Calculated properties

## amorphous SiO2 slab carrying 4.1 F atoms per nm² of surface, etch step (*O)2SiF2 + CF2(g) → (*O)SiF2-CF2-*O (CF2 inserting into the Si-O back bond; once the site has reacted with 1 HF), site with one Si having initial d(Si–F) = 1.56, 1.57 Å and d(Si–O) = 1.60, 1.60 Å, breaking the 1.60 Å bond, cell area 1.45 nm²
r²SCAN+rVV10 results
remark: one patch of a glass that a learned potential made; one site of one small amorphous model; the surface is metastable, as it has a lower form
Si-C distance at the transition state (a bond that the reaction forms): 1.92 Å
O-C distance at the transition state (a bond that the reaction forms): 1.79 Å
scissile Si–O bond length in the transition structure: 1.84 angstrom